First-principles data

r²SCAN predicts that ordered Y-for-Mo substitution (1 per 16 Mo sites) in Mo (Im-3m) (neutral Mo15Y cell of symmetry Pm-3m) has a mean lattice parameter ⟨a⟩ (host-cell basis) of 3.182 Å.
PBEsol predicts that ordered Be-for-Ge substitution (1 per 16 Ge sites) in Ge (Fd-3m) (neutral Ge15Be cell of symmetry F-43m) has a mean lattice parameter ⟨a⟩ (host-cell basis) of 5.610 Å.
PBEsol predicts that ordered C-for-In substitution (1 per 8 In sites) in InP (F-43m) (neutral In7CP8 cell of symmetry R3m) (remark: may be of another magnetic state) has a mean lattice parameter ⟨a⟩ (host-cell basis) of 5.755 Å, an average lattice angle α of the host cell of 88.56 deg, an average angle β of the host's unit cell of 88.56 deg and a mean host-cell angle γ of 88.56 deg.
RPBE gives ordered Ta-for-W substitution (1 per 16 W sites) in W (Im-3m) (neutral W15Ta cell of symmetry Pm-3m) a mean lattice parameter ⟨a⟩ (host-cell basis) of 3.203 Å.